First-principles data

According to hybrid DFT (HSE06), W-site Hf (site 1 of 2) in W-Ru-Ir compound W2Ru3Ir3 (P-6m2, no. 187) (substitution level 1/6) has a substitutional energy of -0.82 eV. According to WC, Sc-site Rh in delafossite CuO2Sc (R-3m, no. 166) (substitution level 1/7) (remark: doubtful: it includes the strain energy of another functional's geometry) has a substitutional energy of 7.29 eV. According to DFT (PBEsol), Hf-site Sc in Hf-Pd-Sn compound HfPdSn (P63mc, no. 186) (substitution level 1/12) has a substitutional energy of -0.71 eV. At the DFT (PBEsol) level, Ca-site Ta in triclinic CaGe2O5 (substitution level 1/4) shows a substitutional energy of 4.60 eV. At the hybrid DFT (HSE06) level, Mg-site Zr in akimotoite (magnesium metasilicate) (R-3, no. 148) (substitution level 1/8) (remark: doubtful: it includes the strain energy of another functional's geometry) shows a substitutional energy of 4.16 eV. According to vdW-DF-cx, Ba-site La in barium calcium rhenium oxide Ba2CaReO6 (Fm-3m, no. 225) (substitution level 1/8) (remark: doubtful: it includes the strain energy of another functional's geometry) has a substitutional energy of 0.06 eV. At the AM05 level, La substituting for Y in BaYF5 (C2/c) (1 in 4) shows a substitutional energy of 0.30 eV. According to DFT (r2SCAN), N-site Si (site 3 of 6) in scandium aluminum nitride ScAlN2 (Pm, no. 6) (substitution level 1/12) has a substitutional energy of 8.35 eV. According to hybrid DFT (HSE06), K-site Sr (14-fold site) in IK5O2Pd (P4/mmm, no. 123) (substitution level 1/20) has a substitutional energy of -0.35 eV. According to DFT (r2SCAN), Cr substituting for Mo in TaMoIr2Co4 (Amm2) (1 in 4) (remark: doubtful) has a substitutional energy of 0.58 eV. At the DFT (PBEsol) level, Zn-site Bi in melilite-type Ca2O7Si2Zn (substitution level 1/4) (remark: doubtful: two programs disagree under PBEsol) shows a substitutional energy of 3.71 eV. According to hybrid DFT (HSE06), K-site Na (next to 3 Bi and 6 K) in Rb-K-Bi compound RbK2Bi (P-6m2, no. 187) (substitution level 1/12) (remark: doubtful: it includes the strain energy of another functional's geometry) has a substitutional energy of -0.01 eV. According to OFR2, Mo substituting for Nb in NbIr2Rh (P4/mmm) (1 in 8) (remark: doubtful: it includes the strain energy of another functional's geometry) has a substitutional energy of 1.38 eV. According to r2SCAN-L, Mg-site Pb (site 1 of 2) in Mg-La compound Mg2La (P63/mmc, no. 194) (substitution level 1/24) (remark: doubtful: it includes the strain energy of another functional's geometry) has a substitutional energy of -0.87 eV. According to PET-MAD-S 1.6 (machine-learned potential), Fr-site Cs in francium scandium selenide FrScSe2 (P63/mmc, no. 194) (substitution level 1/8) has a substitutional energy of -0.50 eV. According to DFT (r2SCAN), Nb-site Cr in Nb-Ir compound NbIr (P4/mmm, no. 123) (substitution level 1/16) has a substitutional energy of 0.90 eV. At the DFT (PBEsol) level, Mn-site Lu in Mn-Sn compound Mn3Sn (P63/mmc, no. 194) (substitution level 1/18) shows a substitutional energy of 0.72 eV. At the PET-OMAD-S (machine-learned potential) level, Zn-site Ga in Ag-Zn-In compound AgZn4In (F-43m, no. 216) (substitution level 1/16) shows a substitutional energy of 0.48 eV. At the r2SCAN+rVV10 level, Sn-site Ge in tetragonal tin(II) oxide (substitution level 1/16) shows a substitutional energy of 0.67 eV. According to DFT (PBEsol), P-site Sb (next to 3 Hf, 1 Sc and 2 Y) in yttrium scandium hafnium phosphide YScHf2P4 (P2/m, no. 10) (substitution level 1/16) has a substitutional energy of 2.07 eV. According to hybrid DFT (HSE06), N-site C (site 2 of 5) in zirconium titanium nitride Zr3Ti5N8 (F222, no. 22) (substitution level 1/16) has a substitutional energy of 1.35 eV. At the rSCAN level, Cs-site Ba (site 1 of 2) in cesium rhenium oxide Cs3ReO4 (I-42m, no. 121) (substitution level 1/12) (remark: doubtful: it includes the strain energy of another functional's geometry) shows a substitutional energy of -0.27 eV. According to optB88-vdW, Ti-site Re in NiAs-type titanium(II) selenide (substitution level 1/18) (remark: doubtful: it includes the strain energy of another functional's geometry) has a substitutional energy of 3.57 eV. At the DFT (r2SCAN) level, Bi substituting for S (next to 4 Ag and 2 Y) in CaYAgS3 (C2/m) (1 in 18) shows a substitutional energy of 2.94 eV.